We ran optB86b-vdW on r²SCAN geometries on a substitutional Os impurity at the Ni site (Os(Ni)) in Ni2Si (space group Pnma, orthorhombic) (most favorable crystallographically distinct site) (remark: not checked against measurements) and found that its solution energy (against bulk Os and bulk Ni) is 0.75 eV.